Simulation summary

## TiN [Fm-3m], Y on Ti's site, rich limits set by the pure elements or spontaneous vacancies, ignoring other compounds
optB86b-vdW on r2SCAN geometries results
remark: not checked against measurements
solution energy (Ti-rich, Y from bulk Y): 0.57 eV
solution energy (N-rich, Y from bulk Y): -1.94 eV

## tetragonal (P42/nmc) ZrO2 with Ho on 6.25% of the cation sites and compensating vacancies on 1.56% of the O sites, stress-free, one quasi-random Zr30Ho2O63 cell
r2SCAN+rVV10 results
remark: not checked against measurements
shortest edge of the pseudocubic cell: 5.097 Å
middle edge of the pseudocubic cell: 5.103 Å
longest edge of the pseudocubic cell: 5.182 Å